Relaxed structures from a DFT study of these cases:
- Mo(CO)6 adsorbed on a full inhibitor layer of 1-octanethiol (bound by OctSH → C8H17S* + ½ H2; 5.6 per nm²) on bare TiN(100)
- the reaction Mo(CO)6 → Mo(CO)5* + CO* at a full inhibitor layer of 1-octanethiol (bound by OctSH → C8H17S* + ½ H2; 5.6 per nm²) on bare TiN(100)
- the reaction [C8H17S]* + Mo(CO)6 → [C8H17S]Mo(CO)5* + CO at a full inhibitor layer of 1-octanethiol (bound by OctSH → C8H17S* + ½ H2; 5.6 per nm²) on bare TiN(100)
- Mo(CO)6 adsorbed on a full inhibitor layer of 1-octanethiol (bound by OctSH → C8H17S* + ½ H2; 5.6 per nm²), less one molecule per cell, on bare TiN(100)
- the reaction [C8H17S]* + Mo(CO)6 → [C8H17S]Mo(CO)5* + CO at a full inhibitor layer of 1-octanethiol (bound by OctSH → C8H17S* + ½ H2; 5.6 per nm²), less one molecule per cell, on bare TiN(100)

They can include metastable forms and reference structures, such as a clean host or a free molecule. Learned potentials proposed many of the starting structures, and made any amorphous part.

A slab (C86H170MoN80O6S10Ti80), relaxed in r2SCAN+rVV10 with the first 80 atoms held:
433
Lattice="13.3585 0 0 0 13.3585 0 0 0 37.5" pbc="T T F"
N 0 0 6
N 6.679 0 6
Ti 4.676 0.668 6
Ti 11.355 0.668 6
N 2.672 1.336 6
N 9.351 1.336 6
Ti 0.668 2.004 6
Ti 7.347 2.004 6
N 5.343 2.672 6
N 12.023 2.672 6
Ti 3.34 3.34 6
Ti 10.019 3.34 6
N 1.336 4.008 6
N 8.015 4.008 6
Ti 6.011 4.676 6
Ti 12.691 4.676 6
N 4.008 5.343 6
N 10.687 5.343 6
Ti 2.004 6.011 6
Ti 8.683 6.011 6
N 0 6.679 6
N 6.679 6.679 6
Ti 4.676 7.347 6
Ti 11.355 7.347 6
N 2.672 8.015 6
N 9.351 8.015 6
Ti 0.668 8.683 6
Ti 7.347 8.683 6
N 5.343 9.351 6
N 12.023 9.351 6
Ti 3.34 10.019 6
Ti 10.019 10.019 6
N 1.336 10.687 6
N 8.015 10.687 6
Ti 6.011 11.355 6
Ti 12.691 11.355 6
N 4.008 12.023 6
N 10.687 12.023 6
Ti 2.004 12.691 6
Ti 8.683 12.691 6
Ti 0 0 8.112
Ti 6.679 0 8.112
N 4.676 0.668 8.112
N 11.355 0.668 8.112
Ti 2.672 1.336 8.112
Ti 9.351 1.336 8.112
N 0.668 2.004 8.112
N 7.347 2.004 8.112
Ti 5.343 2.672 8.112
Ti 12.023 2.672 8.112
N 3.34 3.34 8.112
N 10.019 3.34 8.112
Ti 1.336 4.008 8.112
Ti 8.015 4.008 8.112
N 6.011 4.676 8.112
N 12.691 4.676 8.112
Ti 4.008 5.343 8.112
Ti 10.687 5.343 8.112
N 2.004 6.011 8.112
N 8.683 6.011 8.112
Ti 0 6.679 8.112
Ti 6.679 6.679 8.112
N 4.676 7.347 8.112
N 11.355 7.347 8.112
Ti 2.672 8.015 8.112
Ti 9.351 8.015 8.112
N 0.668 8.683 8.112
N 7.347 8.683 8.112
Ti 5.343 9.351 8.112
Ti 12.023 9.351 8.112
N 3.34 10.019 8.112
N 10.019 10.019 8.112
Ti 1.336 10.687 8.112
Ti 8.015 10.687 8.112
N 6.011 11.355 8.112
N 12.691 11.355 8.112
Ti 4.008 12.023 8.112
Ti 10.687 12.023 8.112
N 2.004 12.691 8.112
N 8.683 12.691 8.112
Ti 4.662 0.662 10.236
Ti 11.366 0.673 10.222
Ti 0.655 1.997 10.235
Ti 7.358 2.01 10.223
Ti 3.351 3.345 10.224
Ti 10.005 3.333 10.235
Ti 5.998 4.67 10.236
Ti 12.702 4.681 10.222
Ti 1.991 6.005 10.235
Ti 8.694 6.017 10.223
Ti 11.341 7.341 10.235
Ti 4.687 7.353 10.224
Ti 0.68 8.688 10.223
Ti 7.333 8.677 10.236
Ti 3.327 10.013 10.235
Ti 10.03 10.025 10.223
Ti 12.677 11.348 10.235
Ti 6.023 11.361 10.224
Ti 2.016 12.696 10.223
Ti 8.669 12.685 10.236
N 6.673 0.009 10.27
N 2.666 1.345 10.269
N 9.354 1.327 10.266
N 5.347 2.663 10.266
N 12.016 2.68 10.268
N 1.34 3.998 10.266
N 8.009 4.017 10.269
N 10.69 5.334 10.266
N 4.001 5.352 10.269
N 6.683 6.67 10.266
N 13.352 6.688 10.268
N 2.676 8.006 10.266
N 9.344 8.024 10.269
N 12.026 9.341 10.266
N 5.337 9.36 10.269
N 1.33 10.695 10.268
N 8.018 10.678 10.266
N 4.011 12.014 10.266
N 10.68 12.031 10.269
N 0.004 13.349 10.266
N 4.61 0.634 12.295
N 11.414 0.696 12.255
N 0.601 1.968 12.291
N 7.406 2.033 12.256
N 9.952 3.305 12.293
N 3.399 3.369 12.259
N 5.946 4.642 12.296
N 12.75 4.704 12.256
N 1.937 5.976 12.292
N 8.742 6.04 12.256
N 11.287 7.311 12.291
N 4.735 7.377 12.258
N 7.282 8.649 12.295
N 0.728 8.712 12.257
N 3.274 9.984 12.294
N 10.078 10.047 12.256
N 12.623 11.318 12.291
N 6.071 11.385 12.258
N 2.063 12.72 12.258
N 8.617 12.656 12.294
Ti 6.669 0.027 12.372
Ti 9.364 1.316 12.374
Ti 2.663 1.36 12.372
Ti 5.356 2.653 12.377
Ti 12.013 2.696 12.371
Ti 1.349 3.986 12.374
Ti 8.005 4.034 12.372
Ti 10.7 5.323 12.374
Ti 3.998 5.369 12.372
Ti 6.692 6.66 12.377
Ti 13.349 6.703 12.371
Ti 2.685 7.994 12.375
Ti 9.34 8.041 12.372
Ti 12.036 9.33 12.373
Ti 5.334 9.377 12.372
Ti 1.327 10.71 12.371
Ti 8.028 10.667 12.376
Ti 4.021 12.003 12.376
Ti 10.676 12.047 12.371
Ti 0.013 13.336 12.373
S 10.243 0.16 14.51
S 6.234 1.506 14.518
S 2.217 2.81 14.511
S 11.576 4.159 14.509
S 7.572 5.516 14.517
S 3.554 6.828 14.513
S 12.908 8.159 14.508
S 8.907 9.517 14.516
S 4.894 10.847 14.517
S 0.883 12.16 14.509
H 0.262 1.532 15.138
H 1.6 5.554 15.145
H 12.286 10.886 15.142
H 4.284 0.246 15.185
H 9.618 2.901 15.166
H 5.622 4.262 15.198
H 10.949 6.895 15.151
H 6.956 8.262 15.195
H 2.943 9.578 15.166
H 8.288 12.263 15.177
C 4.972 0.929 15.695
C 0.945 2.207 15.665
C 10.309 3.58 15.679
C 6.311 4.949 15.701
C 2.284 6.229 15.67
C 11.637 7.571 15.671
C 7.645 8.949 15.698
C 3.629 10.257 15.684
C 12.971 11.562 15.666
C 8.979 12.945 15.686
H 8.404 0.466 15.985
H 4.395 1.806 15.997
H 0.363 3.077 15.977
H 9.734 4.458 15.981
H 5.735 5.83 15.995
H 1.703 7.1 15.981
H 11.061 8.447 15.976
H 7.069 9.83 15.991
H 3.05 11.131 15.992
H 12.391 12.434 15.976
H 2.115 0.621 16.516
H 11.461 1.992 16.548
H 3.46 4.649 16.521
H 12.789 5.98 16.534
H 4.809 8.682 16.54
H 0.773 9.972 16.521
H 7.479 3.381 16.585
H 8.805 7.376 16.585
H 10.135 11.364 16.561
H 6.15 12.718 16.562
C 5.619 0.257 16.896
C 1.585 1.515 16.859
C 10.952 2.904 16.879
C 6.958 4.288 16.909
C 2.924 5.539 16.865
C 12.278 6.888 16.869
C 8.293 8.289 16.906
C 4.273 9.574 16.881
C 0.254 10.874 16.861
C 9.626 12.275 16.888
H 6.374 0.933 17.318
H 2.339 2.183 17.293
H 11.726 3.567 17.287
H 7.722 4.963 17.317
H 3.673 6.21 17.303
H 13.049 7.55 17.283
H 9.064 8.96 17.306
H 5.023 10.248 17.314
H 1.018 11.538 17.284
H 10.398 12.942 17.292
H 13.189 0.449 17.528
H 1.172 4.463 17.518
H 2.524 8.499 17.542
H 9.193 1.882 17.599
H 5.206 3.249 17.616
H 10.515 5.862 17.576
H 6.54 7.265 17.636
H 11.854 9.829 17.554
H 7.871 11.25 17.615
H 3.871 12.553 17.577
C 0.577 1.141 17.94
C 1.913 5.154 17.938
C 9.955 2.573 17.982
C 5.957 3.948 18.007
C 11.277 6.55 17.967
C 7.297 7.965 18.014
C 3.266 9.193 17.959
C 12.61 10.518 17.953
C 8.63 11.947 17.995
C 4.616 13.25 17.983
H 0.022 2.036 18.241
H 1.353 6.046 18.243
H 4.058 0.788 18.28
H 9.418 3.484 18.27
H 5.407 4.853 18.291
H 10.74 7.459 18.26
H 6.753 8.876 18.291
H 2.705 10.085 18.263
H 12.066 11.422 18.251
H 8.089 12.858 18.277
H 11.138 1.047 18.935
H 3.116 3.628 18.868
H 12.455 5.014 18.912
H 4.479 7.674 18.885
H 0.437 8.983 18.89
H 5.83 11.739 18.92
H 1.771 12.969 18.875
H 7.163 2.442 18.961
H 8.493 6.459 18.98
H 9.82 10.432 18.955
C 1.231 0.519 19.166
C 10.618 1.97 19.214
C 6.615 3.349 19.243
C 2.562 4.526 19.164
C 11.937 5.938 19.195
C 3.918 8.567 19.184
C 13.27 9.901 19.179
C 9.297 11.356 19.229
C 5.272 12.636 19.212
C 7.961 7.379 19.252
H 1.995 1.209 19.55
H 0.687 10.586 19.548
H 11.398 2.657 19.57
H 7.37 4.05 19.623
H 3.311 5.22 19.566
H 12.718 6.62 19.556
H 8.733 8.076 19.608
H 4.661 9.266 19.591
H 10.076 12.048 19.578
H 6.019 13.338 19.608
H 0.815 3.48 19.865
H 2.177 7.506 19.873
H 11.518 8.912 19.949
H 3.536 11.58 19.92
H 12.843 12.859 19.909
H 8.872 0.99 20.001
H 4.876 2.317 19.976
H 10.183 4.964 19.976
H 6.226 6.379 20.037
H 7.562 10.37 20.036
C 0.25 0.194 20.284
C 1.569 4.174 20.263
C 10.966 5.649 20.331
C 2.926 8.199 20.279
C 12.297 9.598 20.31
C 4.285 12.28 20.315
C 9.649 1.684 20.351
C 5.632 3.016 20.358
C 6.992 7.083 20.389
C 8.335 11.074 20.373
H 13.072 1.107 20.566
H 9.125 2.608 20.622
H 5.084 3.923 20.643
H 1.019 5.077 20.551
H 10.45 6.576 20.608
H 2.371 9.096 20.578
H 11.776 10.52 20.592
H 7.804 11.998 20.636
H 3.729 13.18 20.607
H 6.456 8.002 20.658
H 2.743 2.642 21.221
H 4.124 6.674 21.217
H 1.422 12.023 21.246
H 10.826 0.168 21.324
H 6.844 1.511 21.302
H 12.129 4.116 21.293
H 0.103 8.061 21.267
H 5.485 10.763 21.261
H 8.201 5.591 21.355
H 9.52 9.573 21.358
C 2.212 3.561 21.499
C 3.571 7.575 21.509
C 12.963 8.998 21.541
C 4.938 11.669 21.548
C 0.909 12.953 21.519
C 10.317 1.102 21.589
C 6.29 2.412 21.591
C 11.631 5.054 21.564
C 7.668 6.51 21.627
C 9.019 10.515 21.613
H 1.694 0.276 21.874
H 11.106 1.787 21.93
H 2.98 4.245 21.883
H 12.428 5.729 21.905
H 4.32 8.267 21.915
H 0.4 9.672 21.885
H 9.816 11.203 21.925
H 5.694 12.363 21.939
H 7.041 3.113 21.982
H 8.438 7.212 21.977
H 0.433 2.592 22.208
H 1.808 6.551 22.181
H 3.176 10.661 22.243
H 4.541 1.383 22.289
H 11.188 8.086 22.331
H 12.493 12.021 22.285
H 8.557 0.167 22.378
H 9.86 4.141 22.356
H 5.935 5.515 22.412
H 7.276 9.597 22.47
C 1.211 3.256 22.605
C 2.567 7.225 22.598
C 9.346 0.842 22.732
C 5.302 2.062 22.695
C 10.661 4.802 22.71
C 11.993 8.742 22.687
C 3.944 11.331 22.65
C 13.289 12.681 22.653
C 6.704 6.211 22.768
C 8.073 10.283 22.782
H 12.795 0.259 22.931
H 0.698 4.183 22.885
H 2.032 8.132 22.895
H 3.417 12.243 22.95
H 8.841 1.778 22.995
H 4.764 2.966 23.002
H 10.175 5.745 22.98
H 6.175 7.131 23.044
H 11.51 9.685 22.962
H 7.574 11.226 23.034
H 6.48 0.502 23.642
H 2.348 1.697 23.603
H 3.732 5.667 23.569
H 5.098 9.759 23.604
H 1.063 11.115 23.645
H 11.78 3.236 23.716
H 13.112 7.168 23.682
H 10.489 12.658 23.744
C 1.834 2.631 23.844
H 7.895 4.688 23.758
C 3.195 6.584 23.826
H 9.214 8.752 23.815
C 5.952 1.42 23.913
C 11.309 4.195 23.946
C 12.64 8.126 23.919
C 4.583 10.685 23.871
C 0.573 12.062 23.886
C 10 0.25 23.972
C 7.388 5.626 23.996
C 8.765 9.728 24.02
H 2.57 3.3 24.292
H 12.084 4.853 24.349
H 3.914 7.265 24.29
H 0.056 8.781 24.328
H 5.323 11.348 24.328
H 1.332 12.725 24.309
H 10.762 0.923 24.375
H 6.68 2.095 24.371
H 8.137 6.315 24.397
H 9.565 10.393 24.354
H 1.077 2.409 24.601
H 2.438 6.33 24.573
H 3.836 10.444 24.632
H 5.209 1.168 24.673
H 10.574 4.024 24.737
H 11.905 7.95 24.708
H 13.19 11.865 24.664
H 9.266 0.067 24.76
H 6.668 5.418 24.791
H 8.063 9.606 24.845
O 6.049 8.296 25.706
O 4.522 3.951 25.812
C 5.65 7.573 26.494
C 4.662 4.805 26.558
O 1.993 7.386 27.356
C 3.043 6.995 27.577
Mo 4.944 6.298 27.935
C 6.862 5.612 28.209
O 7.93 5.232 28.332
C 4.245 5.042 29.405
C 5.245 7.757 29.354
O 5.415 8.561 30.145
O 3.859 4.347 30.223

A slab (C78H153MoN80O6S9Ti80), relaxed in r2SCAN+rVV10 with the first 80 atoms held:
407
Lattice="13.3585 0 0 0 13.3585 0 0 0 35" pbc="T T F"
N 0 0 6
N 6.679 0 6
Ti 4.676 0.668 6
Ti 11.355 0.668 6
N 2.672 1.336 6
N 9.351 1.336 6
Ti 0.668 2.004 6
Ti 7.347 2.004 6
N 5.343 2.672 6
N 12.023 2.672 6
Ti 3.34 3.34 6
Ti 10.019 3.34 6
N 1.336 4.008 6
N 8.015 4.008 6
Ti 6.011 4.676 6
Ti 12.691 4.676 6
N 4.008 5.343 6
N 10.687 5.343 6
Ti 2.004 6.011 6
Ti 8.683 6.011 6
N 0 6.679 6
N 6.679 6.679 6
Ti 4.676 7.347 6
Ti 11.355 7.347 6
N 2.672 8.015 6
N 9.351 8.015 6
Ti 0.668 8.683 6
Ti 7.347 8.683 6
N 5.343 9.351 6
N 12.023 9.351 6
Ti 3.34 10.019 6
Ti 10.019 10.019 6
N 1.336 10.687 6
N 8.015 10.687 6
Ti 6.011 11.355 6
Ti 12.691 11.355 6
N 4.008 12.023 6
N 10.687 12.023 6
Ti 2.004 12.691 6
Ti 8.683 12.691 6
Ti 0 0 8.112
Ti 6.679 0 8.112
N 4.676 0.668 8.112
N 11.355 0.668 8.112
Ti 2.672 1.336 8.112
Ti 9.351 1.336 8.112
N 0.668 2.004 8.112
N 7.347 2.004 8.112
Ti 5.343 2.672 8.112
Ti 12.023 2.672 8.112
N 3.34 3.34 8.112
N 10.019 3.34 8.112
Ti 1.336 4.008 8.112
Ti 8.015 4.008 8.112
N 6.011 4.676 8.112
N 12.691 4.676 8.112
Ti 4.008 5.343 8.112
Ti 10.687 5.343 8.112
N 2.004 6.011 8.112
N 8.683 6.011 8.112
Ti 0 6.679 8.112
Ti 6.679 6.679 8.112
N 4.676 7.347 8.112
N 11.355 7.347 8.112
Ti 2.672 8.015 8.112
Ti 9.351 8.015 8.112
N 0.668 8.683 8.112
N 7.347 8.683 8.112
Ti 5.343 9.351 8.112
Ti 12.023 9.351 8.112
N 3.34 10.019 8.112
N 10.019 10.019 8.112
Ti 1.336 10.687 8.112
Ti 8.015 10.687 8.112
N 6.011 11.355 8.112
N 12.691 11.355 8.112
Ti 4.008 12.023 8.112
Ti 10.687 12.023 8.112
N 2.004 12.691 8.112
N 8.683 12.691 8.112
N 6.676 0.001 10.24
Ti 4.652 0.653 10.228
Ti 11.358 0.68 10.235
Ti 0.662 1.992 10.239
Ti 7.372 2.013 10.236
N 5.346 2.667 10.234
Ti 10.006 3.332 10.229
Ti 3.331 3.354 10.205
Ti 6.001 4.69 10.214
Ti 12.703 4.679 10.223
Ti 1.989 6.01 10.233
Ti 8.696 6.006 10.234
Ti 11.343 7.341 10.234
Ti 4.682 7.361 10.223
Ti 0.682 8.692 10.225
Ti 7.336 8.671 10.234
Ti 3.328 10.025 10.243
Ti 10.031 10.02 10.227
Ti 6.017 11.338 10.214
Ti 12.677 11.352 10.238
Ti 2.019 12.698 10.23
Ti 8.687 12.675 10.218
N 2.668 1.344 10.27
N 9.352 1.327 10.265
N 12.019 2.679 10.274
N 1.335 4 10.266
N 8.009 4.012 10.264
N 10.691 5.333 10.269
N 3.998 5.359 10.259
N 6.684 6.672 10.266
N 13.353 6.69 10.269
N 2.676 8.012 10.27
N 9.345 8.019 10.27
N 12.027 9.342 10.268
N 5.336 9.356 10.271
N 1.33 10.7 10.274
N 8.02 10.67 10.261
N 4.013 12.015 10.271
N 10.685 12.031 10.271
N 0.003 13.351 10.271
Ti 6.678 0 12.227
Ti 5.349 2.673 12.219
N 3.396 3.381 12.223
N 5.937 4.651 12.242
N 12.757 4.706 12.243
N 11.41 0.694 12.292
N 0.61 1.974 12.308
N 9.95 3.303 12.291
N 1.943 5.981 12.299
N 8.74 6.04 12.288
N 11.292 7.311 12.293
N 4.73 7.374 12.257
N 7.281 8.643 12.282
N 0.729 8.716 12.256
N 3.281 9.992 12.309
N 10.076 10.046 12.27
N 12.621 11.32 12.283
N 6.07 11.369 12.252
N 8.622 12.641 12.259
N 2.074 12.726 12.276
N 4.681 0.671 12.395
Ti 9.34 1.329 12.382
Ti 2.682 1.355 12.379
N 7.34 2.001 12.428
Ti 12.018 2.692 12.374
Ti 1.36 3.978 12.373
Ti 8.012 4.01 12.371
Ti 10.702 5.327 12.373
Ti 3.984 5.383 12.364
Ti 6.689 6.638 12.361
Ti 13.355 6.704 12.371
Ti 2.691 7.996 12.383
Ti 9.342 8.037 12.375
Ti 12.036 9.333 12.375
Ti 5.329 9.388 12.375
Ti 8.032 10.646 12.368
Ti 1.329 10.718 12.374
Ti 4.029 12.014 12.397
Ti 10.664 12.06 12.36
Ti 0.011 13.346 12.383
S 10.045 0.25 14.545
S 2.347 2.793 14.498
S 11.645 4.19 14.499
S 7.488 5.275 14.508
S 3.589 6.813 14.536
S 12.923 8.17 14.512
S 8.843 9.464 14.529
S 0.8 12.184 14.52
S 4.873 10.916 14.561
H 5.585 3.787 14.688
H 6.923 8.067 14.943
H 8.026 12.342 14.941
H 12.122 10.992 15.063
H 0.412 1.552 15.23
H 9.726 2.947 15.245
H 1.591 5.616 15.191
H 10.977 6.904 15.171
H 2.84 9.769 15.189
C 6.197 4.359 15.401
C 8.611 13.061 15.529
C 7.524 8.747 15.557
C 12.808 11.644 15.617
H 7.974 0.571 15.729
C 1.167 2.171 15.728
C 10.422 3.642 15.723
C 2.332 6.228 15.719
C 11.656 7.594 15.684
C 3.569 10.388 15.725
H 5.521 5.082 15.86
H 6.864 9.557 15.868
H 12.247 12.541 15.893
H 7.519 2.76 15.958
H 9.847 4.521 16.027
H 11.069 8.469 15.974
H 3.048 11.294 16.046
H 0.652 3.043 16.138
H 1.812 7.118 16.082
H 2.307 0.477 16.398
C 6.817 3.448 16.444
H 8.809 7.248 16.397
H 3.345 4.503 16.485
H 5.301 1.913 16.619
H 11.6 2.07 16.581
H 12.787 6.009 16.586
H 4.565 8.688 16.571
H 0.445 9.991 16.555
H 9.78 11.615 16.578
C 1.876 1.39 16.825
C 8.099 8.003 16.75
C 9.078 12.418 16.825
C 11.104 2.989 16.912
C 2.957 5.451 16.87
H 6.453 6.639 16.935
C 12.29 6.933 16.898
C 4.137 9.634 16.919
C 13.346 10.94 16.853
H 7.42 4.06 17.125
H 7.448 11.049 17.093
H 2.712 1.984 17.209
C 5.791 2.664 17.253
H 11.891 3.654 17.291
H 3.815 6.011 17.263
H 13.072 7.59 17.296
H 0.785 11.548 17.293
H 8.667 8.702 17.378
H 4.956 10.214 17.362
H 9.64 13.154 17.413
H 2.237 8.821 17.547
H 11.469 10.076 17.489
H 0.091 0.447 17.579
H 9.332 2.022 17.646
H 4.998 3.343 17.589
H 1.1 4.645 17.617
H 10.511 5.952 17.614
C 7.018 7.322 17.58
C 7.946 11.84 17.664
H 6.297 8.065 17.934
C 12.271 10.697 17.908
H 7.177 12.6 17.854
C 0.927 1.047 17.965
C 10.127 2.671 18.033
C 1.974 5.185 18.005
C 11.276 6.638 17.997
C 3.082 9.362 17.991
H 7.22 1.322 18.146
H 11.801 11.654 18.176
H 0.477 1.974 18.345
H 10.746 7.562 18.26
H 2.673 10.316 18.349
H 9.628 3.594 18.359
H 8.324 5.833 18.421
H 1.591 6.141 18.385
C 6.427 2.008 18.469
H 4.979 0.442 18.82
H 2.918 3.416 18.788
C 7.579 6.559 18.77
H 3.965 7.587 18.823
H 9.299 10.606 18.781
H 1.992 12.708 18.775
H 11.259 1.064 18.902
H 6.012 5.094 18.946
H 13.263 9.066 18.9
H 12.39 5.093 19.001
C 8.452 11.273 18.983
C 1.589 0.311 19.123
H 6.933 2.783 19.06
H 7.008 9.698 19.123
C 10.794 2.005 19.226
C 2.584 4.393 19.156
C 3.621 8.568 19.175
C 12.829 10.038 19.163
C 11.902 6.042 19.251
C 5.445 1.273 19.366
H 8.125 7.254 19.423
H 2.454 0.887 19.473
H 3.488 4.906 19.511
H 0.304 10.641 19.544
H 4.627 1.957 19.631
H 11.619 2.638 19.582
C 6.511 5.84 19.58
H 12.704 6.703 19.606
H 4.508 9.073 19.581
H 8.857 12.085 19.605
C 7.395 10.504 19.759
H 5.73 6.555 19.868
H 1.697 7.909 19.889
H 10.976 9.225 19.898
H 13.112 12.882 19.922
H 8.998 1.122 20.005
H 0.728 3.662 19.966
H 10.09 5.168 20.012
H 6.536 11.154 19.973
C 0.627 0.085 20.28
C 1.625 4.187 20.322
C 2.606 8.373 20.294
C 11.802 9.847 20.27
C 9.835 1.728 20.373
C 10.9 5.813 20.375
H 6.834 13.347 20.403
H 11.353 10.817 20.526
C 6.094 0.762 20.645
H 0.237 1.057 20.61
H 7.807 4.42 20.555
H 10.425 6.768 20.639
H 9.392 2.675 20.712
H 1.275 5.164 20.681
H 2.296 9.353 20.679
C 7.052 5.167 20.834
H 8.798 9.285 20.839
H 6.66 1.58 21.108
H 2.563 2.425 21.126
H 5.466 3.738 21.065
H 3.382 6.523 21.071
H 6.543 8.258 21.082
C 7.916 9.9 21.056
H 10.904 0.064 21.214
H 1.587 11.727 21.172
H 4.523 12.758 21.216
H 12.799 8.225 21.27
H 11.961 4.221 21.355
H 7.58 5.911 21.445
C 3.13 7.523 21.444
C 2.232 3.409 21.481
C 12.386 9.209 21.523
C 1.232 12.721 21.476
C 10.489 1.023 21.552
C 11.513 5.187 21.619
C 5.096 0.223 21.66
C 5.967 4.503 21.67
H 8.266 10.698 21.726
H 3.139 3.922 21.828
H 4.071 7.952 21.813
C 6.872 9.05 21.764
H 2.123 13.263 21.818
H 4.37 1.013 21.888
H 11.347 1.614 21.9
H 5.2 5.249 21.911
H 13.238 9.808 21.87
H 12.344 5.813 21.973
H 5.987 9.663 21.958
H 1.231 6.908 22.244
H 8.672 0.209 22.349
H 0.389 2.683 22.313
H 10.544 8.437 22.309
H 12.71 12.06 22.278
H 9.673 4.385 22.383
C 2.148 7.391 22.601
C 0.247 12.585 22.63
C 9.534 0.78 22.712
H 7.272 3.144 22.744
C 1.28 3.222 22.655
C 11.381 9.053 22.656
C 10.515 4.983 22.751
H 6.412 12.258 22.772
H 13.268 0.225 22.928
H 8.246 7.799 22.882
H 1.844 8.391 22.934
H 10.95 10.033 22.896
O 3.801 10.365 22.923
C 5.76 13.119 22.948
C 6.495 3.884 22.956
H 0.924 4.203 22.992
H 10.092 5.954 23.04
H 9.138 1.743 23.056
C 7.369 8.427 23.061
H 6.373 0.556 23.38
H 2.27 1.49 23.509
H 5.703 3.383 23.518
H 2.994 5.592 23.471
H 6.605 7.796 23.522
H 6.937 4.646 23.604
H 1.124 10.843 23.577
H 10.552 12.427 23.569
H 11.536 3.326 23.705
H 12.411 7.45 23.693
H 5.02 12.831 23.697
C 1.917 2.477 23.82
C 2.721 6.607 23.772
H 7.662 9.193 23.783
C 0.824 11.862 23.837
C 10.18 0.048 23.88
C 11.986 8.435 23.909
C 11.129 4.306 23.969
C 4.027 10.327 24.042
H 3.628 7.086 24.149
H 2.779 3.025 24.212
H 1.71 12.384 24.208
H 11.03 0.611 24.275
H 12.791 9.058 24.305
H 11.95 4.902 24.378
H 1.214 2.333 24.644
H 2.011 6.531 24.599
H 11.242 8.311 24.698
H 0.103 11.8 24.655
H 9.473 13.249 24.696
H 10.395 4.16 24.763
O 7.321 11.437 25.576
C 6.267 11.039 25.758
O 5.573 7.364 26.112
C 5.128 8.414 26.066
Mo 4.367 10.323 26.067
C 3.686 12.258 26.18
C 2.462 9.584 26.303
O 3.335 13.341 26.263
O 1.403 9.174 26.41
C 4.636 10.369 28.103
O 4.776 10.399 29.236
